Simulation summary

| Compound | Space group | Case | Theory | Result |
|---|---|---|---|---|
| MgZnO2 | Pm | +2% biaxial strain in the (010) plane | PET-OMat-S (machine-learned potential) | atomic volume 12.6 Å^3/atom |
| Ru3Si | Fm-3m | - | PBEsol | D_calc 10.39 g/cm3; average nearest-neighbor distance 2.581 Å; a 5.961 Å; mean distance d_avg of the 8 nearest atoms from the Ru site 2.581 Å |
| CoNiSn2 | Pmm2, no. 25 | uniaxial strain ∥ [100]: +1.2% | PBE | a 3.462 Å; cell length b 3.665 Å; lattice constant c 5.290 Å; D_calc 8.783 g/cm3; average nearest-neighbor distance 2.553 Å; minimum first-shell distance around Co 2.555 Å |
| tungsten triselenide (WSe3) | P4/ncc, no. 130 | (001)-plane biaxial strain: -1.5% | HSE06@PBE | computed E_gap 0.78 eV |